Relaxed structures from a DFT study of Cl at the Σ3 (111)[1-10] symmetric tilt grain boundary in bcc W

They can include metastable forms and reference structures, such as a clean host or a free molecule. Learned potentials proposed many of the starting structures, and made any amorphous part.

A slab (ClW120), relaxed in r2SCAN with the first 20 atoms held:
121
Lattice="8.9633 0 0 4.4816 7.7624 0 0 0 39.32" pbc="T T F"
W 2.237 1.299 18.134
W 6.719 1.299 18.134
W 4.478 5.181 18.134
W 8.96 5.181 18.134
W 4.478 2.593 18.867
W 8.96 2.593 18.867
W 6.719 6.474 18.867
W 11.2 6.474 18.867
W 4.478 0.006 20.116
W 8.959 0.006 20.116
W 6.719 3.887 20.116
W 11.2 3.887 20.116
W 4.478 2.593 21.348
W 8.96 2.593 21.348
W 6.719 6.474 21.348
W 11.2 6.474 21.348
W 2.237 1.299 22.105
W 6.719 1.299 22.105
W 4.478 5.181 22.105
W 8.96 5.181 22.105
Cl 4.479 5.943 4.74
W 8.959 0.03 6.427
W 4.478 0.001 6.485
W 6.784 3.839 6.472
W 11.135 3.839 6.472
W 4.478 5.179 7.146
W 2.231 1.273 7.214
W 6.725 1.273 7.214
W 8.96 5.197 7.223
W 4.478 2.6 7.923
W 8.959 2.594 7.918
W 6.713 6.462 7.973
W 11.206 6.462 7.972
W 4.478 0.008 8.971
W 2.251 3.884 8.964
W 6.704 3.884 8.964
W 4.478 7.748 8.967
W 2.232 1.296 9.857
W 6.724 1.296 9.857
W 4.478 5.168 9.878
W 8.959 5.172 9.864
W 4.478 2.589 10.794
W 8.959 2.592 10.791
W 6.72 6.47 10.796
W 11.199 6.47 10.796
W 4.478 0.003 11.71
W 8.959 0.006 11.707
W 6.721 3.881 11.713
W 11.198 3.881 11.713
W 2.235 1.296 12.638
W 6.72 1.296 12.638
W 4.478 5.178 12.628
W 8.96 5.177 12.638
W 4.478 2.59 13.531
W 8.96 2.589 13.531
W 6.717 6.472 13.531
W 11.202 6.472 13.531
W 4.478 0.002 14.461
W 8.96 0.001 14.46
W 6.717 3.884 14.459
W 11.202 3.884 14.459
W 2.237 1.298 15.366
W 6.719 1.298 15.366
W 4.478 5.178 15.369
W 8.96 5.178 15.365
W 4.478 2.591 16.259
W 8.96 2.592 16.258
W 6.72 6.473 16.259
W 11.2 6.473 16.259
W 4.478 0.005 17.217
W 8.96 0.006 17.219
W 6.72 3.886 17.219
W 11.2 3.886 17.219
W 4.478 0.006 23.009
W 8.96 0.006 23.009
W 6.719 3.887 23.009
W 11.2 3.887 23.009
W 4.478 2.593 23.971
W 8.96 2.593 23.971
W 6.719 6.474 23.971
W 11.2 6.474 23.971
W 2.237 1.299 24.852
W 6.719 1.299 24.851
W 4.478 5.18 24.851
W 8.96 5.18 24.851
W 4.478 0.005 25.767
W 8.96 0.004 25.767
W 6.719 3.886 25.767
W 11.201 3.886 25.767
W 4.478 2.592 26.68
W 8.96 2.592 26.68
W 6.719 6.474 26.68
W 11.2 6.474 26.68
W 2.237 1.3 27.597
W 6.719 1.3 27.597
W 4.478 5.181 27.597
W 8.96 5.181 27.597
W 4.478 0.006 28.522
W 8.96 0.006 28.522
W 6.719 3.887 28.522
W 11.201 3.887 28.522
W 4.478 2.593 29.453
W 8.96 2.593 29.453
W 6.719 6.474 29.453
W 11.2 6.474 29.453
W 2.237 1.298 30.334
W 6.719 1.298 30.334
W 4.478 5.179 30.334
W 8.96 5.179 30.334
W 4.478 0.004 31.383
W 8.96 0.004 31.383
W 6.719 3.885 31.383
W 11.2 3.885 31.383
W 4.478 2.591 32.097
W 8.96 2.591 32.097
W 6.719 6.472 32.097
W 11.2 6.472 32.097
W 2.237 1.297 32.825
W 6.719 1.297 32.825
W 4.478 5.178 32.825
W 8.96 5.178 32.825
